{"compound": "O vacancy near the amorphous HfO2/amorphous SiO2 interface (model 2)", "system": "1.8 Å into the amorphous HfO2 from interface 1, total charge 0, reaction: among the atoms of the O vacancy + H2, a step that breaks Hf-O, Hf-O, Hf-H, Hf-H, Hf-O and Hf-O and forms Hf-H, Hf-H, Hf-O and Hf-H", "method": "HSE06", "remark": "one path at one site in one model; a more direct path may be much lower; not checked against measurements", "transition-state energy, ETS, with the bare neutral site and H2 in the gas phase as the energy zero [eV]": -0.38}
{"compound": "a regular Ga-O bond near the interface of HfO2 on GaN(0001)", "system": "0.0 Å into the GaN from interface 1, the Ga face, (0001), of GaN against HfO2, total charge 0, reaction: among the atoms of Ga-O + H2, a step that breaks O-Hf, O-Hf, Hf-O, Hf-O, Hf-H, Hf-O, O-Hf and H-H and forms O-H, O-Hf, Hf-O, O-Hf, Hf-O, Hf-O, Hf-H and Hf-O", "method": "r2SCAN+rVV10", "remark": "one path at one site in one model; a more direct path may be much lower; may include a change elsewhere in the stack; the top is that of the reactants' approach, before the bond breaks; not checked against measurements", "transition-state energy, ETS, with the bare neutral site and H2 in the gas phase as the energy zero [eV]": 0.92}